Computed values

r2SCAN predicts that Sn migration by the interstitial mechanism in CoSi2 in Fm-3m (remark: not checked against measurements) has a migration barrier (in all three dimensions) of 2.82 eV and a solution energy at the highest saddle (against bulk Sn) of 6.01 eV.